Simulation summary

Task: estimate the HSE06 result for Ti6GaSn2 [P31m].
Answer: N(E) within ~0.4 eV of EF 0.601 states/eV per atom

Q: What does HSE06 give for a neutral In vacancy defect (VIn) (next to 9 In) in CoIn8 [P31m] (27-atom cell)?
A: The N(E) within ~0.4 eV of EF is 0.445 states/eV per atom.